DFT results

Formula & System & Functional & Remark & Hubbard U of the defect level, U_eff, with q = 0 as the middle charge state [eV] \\
\hline
interstitial H near the Al2O3/In-terminated InP(001) interface & 1.5 Å into the InP from interface 2, the lower cation-terminated (001) face of InP against Al2O3, bonded to 1 P at charge +1, bonded to 2 In at charge -1 & HISS & one site in one model; the same calculation in HSE06 missed its lab check & -0.30 \\